Simulation summary

alpha-lithium aluminate, at 6 GPa / r2SCAN+D3(BJ) / average electron effective mass: 0.55 m₀
PbBi$_6$S$_{10}$ [R$\bar{3}$m] / PBE+D3(BJ) / average electron effective mass: 0.23 m₀
GaTe, sheet, +1% biaxial strain in its plane / r2SCAN+rVV10 / average electron effective mass: 0.28 m₀
Mg$_5$ZnP$_2$BiAs [Amm2] / r2SCAN+D3(BJ) / average electron effective mass: 0.37 m₀
cubic strontium stannate, at 16 GPa / r2SCAN+SOC / average electron effective mass: 0.27 m₀
Mg$_4$As$_2$O$_9$ [P$\bar{3}$c1], -3.6% biaxial strain in the (0001) plane / PBE / average electron effective mass: 0.41 m₀
cubic potassium hexachlorotellurate / r2SCAN+SOC / average electron effective mass: 0.60 m₀
Hf$_3$ZrO$_8$ [P$\bar{4}$m2], +1.2% biaxial strain in the (001) plane / LDA / average electron effective mass: 0.83 m₀
cubic lithium bismuthide, -0.75% uniaxial strain along [111] / LDA (VWN) / average electron effective mass: 0.36 m₀
Li$_4$SbNbO$_6$ [C2] / PBE (remark: doubtful) / average electron effective mass: 3.47 m₀
MgSn5O6 [P4mm] / PBE / average electron effective mass: 0.37 m₀
BaAl$_2$HfO$_6$ [P4/mmm] / rSCAN / average electron effective mass: 0.58 m₀
InAl$_2$P$_2$As [P3m1] / TPSS / average electron effective mass: 0.34 m₀
paraelectric LiNbO3 [R-3c], +1% uniaxial strain along [1-100] / PBEsol (remark: doubtful) / average electron effective mass: 0.58 m₀
Mg$_4$ZnO$_5$ [I4/m] / PBE / average electron effective mass: 0.32 m₀
Rb$_4$HCl$_3$ [P4/mmm] / PBEsol+D3 / average electron effective mass: 0.50 m₀